Calculated properties

## Si with 1×10¹⁴ cm⁻³ Al at +0.33% strain
VASP (PBEsol) results
dopant ionization energy: 41.0 meV
rms radial extent: 2.64 nm
impurity freeze-out temperature: 59.3 K

## Ag(100)|MgO|MnO|MgO at −0.3% strain
Our DFT code (r2SCAN) results
work function (WF): 2.70 eV
ΔE_ord: 44.2 meV
thickness-integrated film stress: -2.77 N/m
work of separation per unit area: 0.766 J/m²

## Li2Be3S4 in P-4m2, P on S's site
the study of a defect (r2SCAN, against HSE06's band edges, with one trapped carrier's self-interaction removed) results
defect formation energy E_f (E_F at midgap, most favorable chemical potentials): 0.44 eV

## Ir-Zn compound IrZn in Pm-3m, (310)-oriented surface
DFT (r2SCAN) results
work function φ: 4.59 eV